When the (110) surface of Rh4Pt (I4/m) (8.5 Å film) is calculated with HSE06, the electronic density of states near the Fermi level (within about 0.2 eV) is 1.092 states/eV per atom.